Compound, Space group, System, Method, Result
CdP2Si, I-42d, +1% biaxial strain in the (100) plane, r2SCAN, low-frequency dielectric constant 12.2
HfMgO5Si, Cc, -, r2SCAN, formation energy from the elements -3.27 eV per atom